r²SCAN predicts that HfNi₂Zn [P6₃/mmc, hexagonal] has a resistivity times mean free path along worst axis of 12.3 ×10⁻¹⁶ Ω m². r²SCAN predicts that Na₃Ca₂RuO₆ [C2/m, monoclinic] has a mean Bader charge (Na) of 0.86 e, a mean Bader charge (Ca) of 1.53 e, a mean Bader charge (Ru) of 2.05 e and a mean Bader charge (O) of -1.28 e. r²SCAN predicts that TiPt₅Sb [P4/mmm, tetragonal] has an elastic constant (C11) of 272 GPa, an elastic constant (C12) of 169 GPa, an elastic constant (C13) of 157 GPa, an elastic constant (C33) of 278 GPa, an elastic constant (C44) of 41.5 GPa and an elastic constant (C66) of 122 GPa. r²SCAN predicts that Ag2Cr3TaS8 [P2/m] has a volume of 19.2 Å³ per atom. r²SCAN gives MgRh5Zn4 [P4/mmm] a computed band gap of 0.00 eV. r²SCAN+U gives SrMn₂O₄ [Pmmn, orthorhombic] a distance to the next valence band of its spin of 0.00 eV. r²SCAN with spin–orbit coupling gives C₃₂H₂₆O₂ [P1̄, triclinic] a r2SCAN gap with the coupling of 1.69 eV. r²SCAN gives Mg17AgAl11 [Cm] a resistivity times mean free path along worst axis of 21.2 ×10⁻¹⁶ Ω m². r²SCAN+rVV10 predicts that KRh₂Se₄ [P2/m, monoclinic] has a unscreened plasma energy of free electrons of 1.48 eV, a least unscreened plasma energy over polarisations of 0.83 eV, a lowest plasmon of 5.14 eV, a sunlight absorbed by an opaque piece of 65 %, a daylight through a 10 nm film of 35 % and a width of hyperbolic range of 0.00 eV. r²SCAN+rVV10 gives RbCu₂Br₃ [Cmcm, orthorhombic] a gap slope with pressure of 64.8 meV/GPa, a computed gap slope with log volume of -1.17 eV, a computed least direct gap slope with log volume of -1.17 eV and a hydrostatic bulk modulus of 18.1 GPa. r²SCAN gives Hf9W4As [P63/mmc] a states at the Fermi level of 0.55 per eV per atom. r²SCAN+rVV10 gives PHF₂ [P2₁2₁2₁, orthorhombic] an energy above hull of 186 meV/atom, a cohesive energy of 3.49 eV/atom and a density of 2.35 g/cm³. r²SCAN gives Na₄P₂O₇ [P2₁2₁2₁, orthorhombic] a mean Bader basin volume (Na) of 8.8 Å³, a mean Bader basin volume (P) of 2.9 Å³ and a mean Bader basin volume (O) of 17.7 Å³. r²SCAN predicts that AcMgPuO₆ [P312, trigonal] has an electron density of states mass of 6.6 m_e, an effective density of conduction states at 300 K of 4.2e+20 per cm³, a distance to the next conduction band of its spin of 0.01 eV, a distance to the conduction bottom of the other spin of 0.17 eV, a hole mass of 2.0 m_e and a hole density of states mass of 2.2 m_e. HSE06 predicts that CsKZnCl₄ [P2₁/m, monoclinic] has a computed band gap of 6.07 eV. r²SCAN+rVV10 predicts that CaSn₂Te₃ [Immm, orthorhombic] has a computed band gap of 0.71 eV. r²SCAN+rVV10 predicts that Ba₂VSe₅ [Cm, monoclinic] has an absorption of a small sphere in water (400 to 700 nm) of 15 μm²/μm³ and an absorption of a small sphere in water (700 to 1350 nm) of 4.7 μm²/μm³. r²SCAN gives CaLa₅Ag₆ [Cmmm, orthorhombic] a resistivity times mean free path along worst axis of 20.8 ×10⁻¹⁶ Ω m². r²SCAN gives YPd2Al2 [I4/mmm] a mean Bader charge (Y) of 1.80 e, a mean Bader charge (Pd) of -2.53 e and a mean Bader charge (Al) of 1.63 e. r²SCAN gives Mn₂Pd₉In [P4/mmm, tetragonal] a magnetisation of 0.63 T and a spin polarisation at Fermi level of -37 %. r²SCAN predicts that Ta5VMo4 [P4/mmm] has a mean Bader basin volume (Ta) of 16.2 Å³, a mean Bader basin volume (V) of 13.2 Å³ and a mean Bader basin volume (Mo) of 17.9 Å³. r²SCAN gives CaRuO₄ [Pbcn, orthorhombic] a Neel temperature of 43 K, a mean field temperature of 84 K, a Curie Weiss temperature of -145 K, a magnon bandwidth of 28 meV, a fastest magnon speed of 13 km/s and a slowest magnon speed of 2.5 km/s. r²SCAN+rVV10 shifted to the HSE06 gap gives Ge₂SiS₄ [P2₁/c, monoclinic] a refractive index at long wavelengths of 2.58, an electronic permittivity of 6.64, a refractive index at 589 nm of 2.76, a birefringence at long wavelengths of 0.117, a birefringence at 589 nm of 0.131 and a Abbe number of 11. r²SCAN gives Na3Ag3W2O6F6 [R-3] a mean Bader basin volume (Na) of 8.5 Å³, a mean Bader basin volume (Ag) of 18.7 Å³, a mean Bader basin volume (W) of 8.9 Å³, a mean Bader basin volume (O) of 14.0 Å³ and a mean Bader basin volume (F) of 14.4 Å³. r²SCAN gives AgVF₆ [R3̄m, rhombohedral] a mean Bader charge (Ag) of 0.93 e, a mean Bader charge (V) of 2.62 e and a mean Bader charge (F) of -0.59 e. HSE06 gives FrFeVF6 [Imma] a computed least direct gap of 2.36 eV and a computed band gap with spin-orbit coupling of 2.36 eV. r²SCAN with spin–orbit coupling gives Co₃Al [Cmcm, orthorhombic] an orbital moments (spins along c, Al) of -0.002 μB and an orbital moments (spins along a, Al) of -0.001 μB. r²SCAN+rVV10 predicts that La₆NiOs₂Br₃ [C2/m, monoclinic] has a states at the Fermi level of 0.37 per eV per atom. r²SCAN predicts that K₂Sr(SeO₄)₂ [R3̄m, rhombohedral] has a distance to the next valence band of 0.01 eV. r²SCAN+rVV10 predicts that Sn₂SeCl₂ [R3̄m, rhombohedral] has a mean Bader basin volume (Sn) of 23.3 Å³, a mean Bader basin volume (Se) of 31.2 Å³ and a mean Bader basin volume (Cl) of 32.1 Å³. r²SCAN gives Y₂Ag₄Al₃ [Fmmm, orthorhombic] a width of hyperbolic range of 0.00 eV and a mean interband ε2 from 800 to 2500 nm of 29. HSE06 predicts that Tl₃La₂NdTe₆ [C2/m, monoclinic] (remark: 4f levels left out) has a computed band gap of 1.20 eV.